DFT results

Zr2Ni2Sn (P4/mbm) | DFT-r2SCAN | real dielectric function ε_1(633 nm) 6.0 | imaginary part of the dielectric constant at a wavelength of 633 nm 24
Ag1 Nb2 Pt9 (P4/mmm) | DFT-r2SCAN | real dielectric function ε_1(633 nm) 5.0 | imaginary part of the dielectric constant at a wavelength of 633 nm 38